PBEsol+DMFT predicts that Mn₃N₂ (I4/mmm, No. 139) has a largest lasting moment of a d shell in the paramagnet of 2.839 μB and a largest instantaneous moment of a d shell of 3.214 μB.
PBEsol+DMFT predicts that the (110) facet of HfPdZn₂ (F4̄3m, No. 216) (t_film = 4.4 Å) has a largest lasting moment of a d shell in the paramagnet of 0.012 μB, a largest instantaneous moment of a d shell of 0.735 μB and a mass enhancement of the quasiparticles of 1.005.
PBEsol+DMFT gives CrPt5P (P4/mmm) a largest lasting moment of a d shell in the paramagnet of 3.755 μB and a largest instantaneous moment of a d shell of 3.946 μB.
PBEsol+DMFT gives Ba₂F₂Fe₂OS₂ (I4/mmm, No. 139) a largest lasting moment of a d shell in the paramagnet of 3.806 μB and a largest instantaneous moment of a d shell of 3.834 μB.
PBEsol+DMFT gives Ni substituting for Ir in IrMg₄PtSn₂ (P6̄m2, No. 187) (sublattice concentration 1/4) a largest lasting moment of a d shell in the paramagnet of 0.022 μB and a largest instantaneous moment of a d shell of 0.900 μB.
PBEsol+DMFT predicts that the (101) surface of ZrTiAg (P4/nmm) (9.7 Å film) has a largest lasting moment of a d shell in the paramagnet of 0.575 μB, a largest instantaneous moment of a d shell of 1.768 μB and a mass enhancement of the quasiparticles of 1.176.
PBEsol+DMFT gives the (100) facet of CaFeNiSi₂ (I4̄m2, No. 119) (t_film = 5.8 Å) a largest lasting moment of a d shell in the paramagnet of 1.562 μB, a largest instantaneous moment of a d shell of 2.113 μB and a mass enhancement of the quasiparticles of 3.309.
PBEsol+DMFT predicts that AlMn (Pm3̄m, No. 221) has a largest lasting moment of a d shell in the paramagnet of 1.963 μB and a largest instantaneous moment of a d shell of 2.569 μB.
PBEsol+DMFT gives O substituting for F in RhF3 (Fd-3m) (4.17% O) a largest lasting moment of a d shell in the paramagnet of 0.258 μB and a largest instantaneous moment of a d shell of 1.102 μB.
PBEsol+DMFT predicts that Fe3Pt (Pm-3n) has a largest lasting moment of a d shell in the paramagnet of 2.250 μB and a largest instantaneous moment of a d shell of 2.612 μB.
PBEsol+DMFT gives Mn2FeAs (F-43m) a largest lasting moment of a d shell in the paramagnet of 2.789 μB and a largest instantaneous moment of a d shell of 3.089 μB.
PBEsol+DMFT predicts that a sheet of Cl₄ORuTl (C2/m, No. 12) (2 ML) has a largest lasting moment of a d shell in the paramagnet of 0.137 μB, a largest instantaneous moment of a d shell of 1.598 μB and a mass enhancement of the quasiparticles of 1.109.